Computed values

We ran RPBE//r2SCAN+rVV10 on the etch step (*Ge)GeF3 + HF(g) + HF(g) → *GeH + GeF4(g) + HF(g) (HF breaking the last Ge-Ge back bond, with a second HF as the proton's relay; once the site has reacted with 2 HF) on Ge(100)-2×1 with the dangling bond of every dimer atom saturated by one H (1.28 nm² cell) (remark: not checked against measurements; may include the relief of strain in an etched pit; other bonds change too) and found that its reaction energy (from the separated reactants to the separated products) is 0.89 eV. When CCHCO* → CCHC* + O* on Ir(211) is calculated with rev-vdW-DF2 (remark: not checked against measurements), the reaction energy (each species adsorbed separately) is -0.07 eV. When the reaction AlCl3F* → AlCl3* + F* on Al-terminated RuAl(100) is calculated with rev-vdW-DF2 (remark: this method puts whole depositions too far uphill), the reaction energy (each species adsorbed separately) is 0.38 eV. We ran rev-vdW-DF2//r2SCAN+rVV10 on the reaction MoCl5 → MoCl4* + Cl* at a full inhibitor layer of HCOOH (bound by HCOOH + OH* → CHO2* + H2O; 4.5 per nm²), less one molecule per cell, on amorphous Al2O3 with 7.2 OH per nm² (1.11 nm² cell) (remark: not checked against measurements; one patch of a glass that a learned potential made; the slab has a lower form) and found that its reaction energy (from the separated reactants to the adsorbed products) is 0.55 eV. When Al–acac bond scission (Al(acac)(CH₃)₂* → Al(CH₃)₂* + acac*) over Al/Ir-terminated IrAl(110) (acac: acetylacetonate) is calculated with RPBE//rev-vdW-DF2 (remark: this method puts whole depositions too far uphill; a bond is so stretched that an adsorbate may be little more than its pieces), the reaction energy (each species adsorbed separately) is 0.26 eV. When the reaction MoOF4 → MoOF3* + F* at a full inhibitor layer of acetic acid (bound by AcOH → C2H3O2* + ½ H2; 7.4 per nm²) on bare W(110) slab (1.48 nm² cell) is calculated with rev-vdW-DF2//r2SCAN+rVV10 (remark: not checked against measurements; the inhibitors move aside, over an unknown barrier), the reaction energy (from the separated reactants to the adsorbed products) is -0.40 eV. When the etch step (*O)3Si(CH3) + HCl(g) → (*O)2SiCl(CH3) + *OH (HCl breaking the Si-O back bond) on a-SiO₂ (4.1 Si-CH₃/nm²) (at the Si that starts bonded to O at 1.61, O at 1.64, O at 1.66 and C at 1.84 Å, whose 1.66 Å bond breaks, 1.45 nm² cell) is calculated with HSE06-D3(BJ)//r2SCAN+rVV10 (remark: not checked against measurements; may include the release of crowding strain; one patch of a glass that a learned potential made; one site of one small amorphous model), the reaction energy (from the separated reactants to the product) is -1.05 eV. We ran optB88-vdW//rev-vdW-DF2 on the elementary step CH₃CH* + O* → CH₂CH* + OH* on Cu(111) (remark: not checked against measurements) and found that its reaction energy (each species adsorbed separately) is -0.42 eV. When CH₂CCH* → CHCCH* + H* on the Si-terminated TaSi₂(10-12) surface is calculated with optB88-vdW//rev-vdW-DF2 (remark: not checked against measurements; the surface itself rearranges), the reaction energy (each species adsorbed separately) is -0.11 eV. When the reaction [C6H5N]H* + MoCl5 → [C6H5N]MoCl4* + HCl at a full inhibitor layer of aniline (bound by aniline → C6H6N* + H*; 1.7 per nm²), less one molecule per cell, on amorphous HfO₂ with no terminating surface groups (1.19 nm² cell) is calculated with rev-vdW-DF2//r2SCAN+rVV10 (remark: not checked against measurements; one patch of a glass that a learned potential made; other bonds change too; the reference layer relaxed to a lower form), the reaction energy (from the separated reactants to the adsorbed products) is -2.81 eV and the reaction energy (from the separated reactants to the separated products) is -1.84 eV. We ran RPBE//rev-vdW-DF2 on the elementary step cyclo[CCCH₂CHCHCCH₂CH]* + O* -> cyclo[CCCH₂CHCHCCHCH]* + OH* on the Rh(111) surface (remark: not checked against measurements) and found that its reaction energy (each species adsorbed separately) is 0.11 eV. We ran rev-vdW-DF2//r2SCAN+rVV10 on the reaction Ge2H5* → GeH2* + GeH3* (decomposition of an adsorbed fragment; the group's GeH3 moves to a surface Si atom that is bonded to its site, and its Ge atom bonds to a surface Si atom that is bonded to its site) at neighbouring atoms of two dimers in one row (Si-Ge2H5 and Si-H) on otherwise clean Si(001)-2×1 (2.36 nm² cell) (remark: not checked against measurements) and found that its reaction energy (to the product, at the best site found) is -0.99 eV.